Compound, Symmetry, Theory, Bulk modulus [GPa]
Ag3BiSe4, I-42m, r2SCAN+rVV10, 52